With rev-vdW-DF2, we obtain for a stack of α-In2Se3 (fourfold side up), α-In2Se3 (fourfold side down) and α-In2Se3 (fourfold side down) (bottom to top) in AcBbA CbBaC AbBcA stacking (stacking order: bottom → top, anions: uppercase) (remark: not checked against measurements; rough, as the gap is nearly or fully closed) an interlayer binding energy (per interface) of 16.73 meV/Å², an electrostatic potential step (vacuum above minus below) of -626.5 mV and an out-of-plane 2D polarization (positive upward) of -5.547 pC/m.
With TASK, we obtain for a Si dangling bond (backed by three Si, a model of the Pb1 centre) near the interface of Si4O5N2 on Si(001) (1.1 Å into the Si from interface 2) (remark: one site in one model; one charge is only metastable; the same calculation in HSE06 failed its lab check) a transition level above valence band of Si (+1/0) of -0.18 eV.
With LAK ΔSCF on r²SCAN geometries, we obtain for an In atom (neighbours O at 2.08, 2.10, 2.19, 2.19 and 2.20 Å; nearest metal Ga at 3.08 Å; 1.92 Å from the defect) at an O vacancy (charge +2; the missing O was bonded to 3 In; nearest metals In at 1.9 Å, In at 2.2 Å, In at 2.6 Å, In at 3.5 Å and In at 3.7 Å) in a-InGaZnO (In:Ga:Zn = 10:1:1) (remark: not checked against measurements; a learned potential made the glass; the structure isn't a minimum in HSE06; includes a lasting rearrangement of the glass; without the cell's charged background, about 0.2 eV higher per unit of positive charge) a core-level In 3d binding-energy shift (relative to its element's mean in the defect-free film) of 0.20 eV.
With ωB97M-V//r²SCAN+rVV10, we obtain for the reaction O-H* + Hf(NEtMe)4 → O-Hf(NEtMe)3* + HNEtMe (first ligand exchange) on hydroxylated monoclinic HfO2(-111), with 2.3 terminal OH and 2.3 bridging OH per nm² (1.31 nm² cell) (remark: not checked against measurements; includes a rearrangement after desorption) a desorption energy of the gaseous product of 0.03 eV.
With DFT (r2SCAN), we obtain for the O–Cl complex (O$_{i}$–Cl$_{C}$) in 4H-CSi (global-minimum configuration found for each charge state) (remark: not checked against measurements) a lowest principal value of the elastic dipole (positive if it expands the crystal) (charge +1, Fermi level at the valence band top) of 18.9 eV, a middle principal value of the elastic dipole (positive if it expands the crystal) (charge +1, Fermi level at the valence band top) of 26.2 eV and a highest principal value of the elastic dipole (positive if it expands the crystal) (charge +1, Fermi level at the valence band top) of 35.1 eV.
With HSE06 on r²SCAN geometries (VASP), we obtain for Sb on P's site at the intrinsic stacking fault on (111) in GaP in F-43m (charge 0) (remark: not checked against measurements) a segregation energy (on the site nearest the fault plane, negative if bound) of -0.036 eV.
Calculations on the appearance of F⁺ from gaseous TiF(OH)$_3$ under electron impact (co-products: Ti(OH)$_3$ + 2 e⁻) with CCSD(T)//ωB97X-D3(BJ) (remark: not checked against measurements) yield a thermochemical threshold energy at 0 K of 23.17 eV.
Calculations on the gas-phase dissociative ionization e⁻ + Ga(NMe2) → Ga + NMe2⁺ + 2 e⁻ with CCSD(T)//ωB97X-D3(BJ) (remark: not checked against measurements; a ground state's spin is unsure; the ion is taken intact, though it has a lower isomer) yield a thermochemical threshold energy at 0 K of 12.13 eV.
Calculations on aqueous Si–H hydrolysis on silicon with HF as promoter (cluster model: SiH(SiH$_3$)$_2$-H) (explicit solvation by 3 further H2O, 1 mol dm⁻³ etchant, by an associative mechanism) with DLPNO-CCSD(T)/CBS//B3LYP-D4 plus ωB97M-V/SMD solvation (remark: this method missed its lab check; in ωB97M-V/SMD it lies below a neighboring minimum, so is no barrier from that side) yield a Gibbs energy of the second transition state relative to the separated reactants (Si-H breaks and H transfer, 25 °C) of 133.7 kJ/mol.
Calculations on 1,2,4-triazole adsorbed on methylated a-SiO$_2$ (SiOCH model) with 2.8 Si-CH$_3$ and 1.4 OH per nm² (at a gas pressure of 10 Pa, in a 1.45 nm² simulation cell) with transition-state theory on ωB97M-V//r²SCAN+rVV10 (remark: not checked against measurements; one patch of a glass that a learned potential made; the slab may have a lower form) yield a log10 of the equilibrium fractional coverage by the intact molecule, ignoring reactions (250 °C) of -4.3.
With PBE0-D3(BJ), we obtain for the gas-phase reaction TiH(OMe)3 → Ti(OMe)2 + MeOH (remark: not checked against measurements) a reaction enthalpy at 298 K of 253.8 kJ/mol and a reaction entropy at 298 K and 1 bar of 164 J/(mol K).
With r²SCAN+rVV10, we obtain for Ta4 cluster adsorbed on clean TaC(100) (no chemical reaction with the support) (remark: this method missed its lab check) an energy of the heaped or upright form less the flat-lying form of 3.16 eV.
With DFT (r2SCAN), we obtain for B at the Li position in LiNbO3-type LiO$_3$Ta (remark: this charge state isn't settled) a distance from the B atom to its nearest neighbour, O (charge +2) of 1.41 Å, a displacement of the B atom from the lattice site (charge +2) of 0.63 Å, a distance from the B atom to its nearest neighbour, O (charge +1) of 1.40 Å, a displacement of the B atom from the lattice site (charge +1) of 0.63 Å, a distance from the B atom to its nearest neighbour, O (charge 0) of 1.48 Å and a displacement of the B atom from the lattice site (charge 0) of 2.02 Å.
Calculations on a free-standing (110) film of 4 cation layers cut from tetragonal (P42/nmc) Hf0.5Zr0.5O2 (indexed on a 3.6 × 3.6 × 5.2 Å cell, Hf and Zr in alternate planes, with 2 H2O taken up on each face per 26 Å² cell) with HSE06 on r²SCAN+rVV10 geometries (remark: not checked against measurements; sensitive to the arrangement of H; the k-mesh can miss a band edge) yield an ionisation energy (mean of both faces) of 6.63 eV, an electron affinity (mean of both faces) of 0.75 eV and a calculated band gap (counting any surface states) of 5.9 eV.
With rev-vdW-DF2, we obtain for the ALD surface step Ti(C$_2$H$_5$)F$_3$* + H* → TiF$_3$* + C$_2$H$_6$* on the Al-terminated γ-TiAl(110) slab (remark: this method puts whole depositions too far uphill) a reaction energy (each species adsorbed separately) of 0.49 eV.
With transition-state theory on optB88-vdW//r²SCAN+rVV10, we obtain for MoCl5 adsorbed on a full inhibitor layer of butanal (bound by butanal → C4H7O* + ½ H2; 5.6 per nm²), less one molecule per cell, on clean TiN(100) (in-plane cell area 1.78 nm²) (remark: not checked against measurements; its electronic state is in doubt; the adsorbed precursor is ionized, so this holds only at about one per cell; with estimated vibrations) a Arrhenius activation energy of molecular desorption (400 °C) of 1.53 eV, a log10 of the rate constant of molecular desorption in s⁻¹ (250 °C) of 2.1, a log10 of the rate constant of molecular desorption in s⁻¹ (400 °C) of 5.4 and a log10 of the rate constant of molecular desorption in s⁻¹ (550 °C) of 7.5.